Simulation summary

hybrid DFT (HSE06) predicts that La3GeS6 in Cmc21 has a theoretical least direct gap of 0.80 eV.
r2SCAN+rVV10 gives Sn2WO5 in P21/c a bulk over shear modulus of 1.87, a longitudinal sound speed of 3.00 km/s, a transverse sound speed of 1.67 km/s, a mean sound speed of 1.86 km/s, a Debye temperature of 219 K and a minimum lattice thermal conductivity of 0.55 W/(m K).